Simulation summary

According to r2SCAN meta-GGA, a (10-11)-oriented surface of rhombohedral elemental bismuth (Bi) [R-3m] (A7 structure, 18.7 Å slab, relaxed in the 1×1 cell, cut between atomic planes 2.01 Å apart, for the outermost Bi atom) (remark: may depend on the slab's thickness) has an outward displacement from the ideal bulk position of 0.27 Å, a lateral displacement relative to the bulk-terminated position of 0.56 Å, a QTAIM atomic charge of -0.02 e and a shortest Bi-Bi interatomic distance of 3.064 Å.
According to r2SCAN meta-GGA, the (0001) surface of VSi2 [P6222] (C40 structure, 19.0 Å slab, relaxed in the 1×1 cell, cut between atomic planes 2.11 Å apart, with V and Si outermost on both sides, for the Si atom 2.15 Å below the outermost atom) (remark: r2SCAN probably overstates the clean faces' magnetism) has an outward displacement from the ideal bulk position of 0.01 Å, a lateral displacement relative to the bulk-terminated position of 0.01 Å, a QTAIM atomic charge of -0.42 e, a nearest Si–V separation of 2.457 Å and a local magnetic moment of 0.02 μB.
According to DFT (PBEsol), an A-step kink (close-packed edge, square microfacet) on (111) terraces of cubic iridium (Ir) [Fm-3m] (Ir atom with coordination number 11 (cutoff 3.25 Å) on the unreconstructed (9 7 13) vicinal surface, kink spacing 6.8 Å, terrace width 9.1 Å) has a displacement u⊥ from the bulk lattice site (normal to the vicinal plane, positive outwards) of 0.07 Å, an average bond length change relative to bulk of -0.2 % and an occupied d-band center relative to the Fermi level of -3.61 eV.
At the r2SCAN meta-GGA level, a (10-11)-oriented surface of hexagonal rhenium (Re) [P6_3/mmc] (16.8 Å thick slab, relaxed (1×1) surface, cleaved between atomic layers 1.75 Å apart, Re atom 2.05 Å below the topmost atom) (remark: in r2SCAN the structure is unstable, or nearly so, even before it's strained) shows an outward displacement from the ideal bulk position of -0.01 Å, a lateral displacement relative to the bulk-terminated position of 0.01 Å, a QTAIM atomic charge of 0.06 e and a shortest Re-Re interatomic distance of 2.676 Å.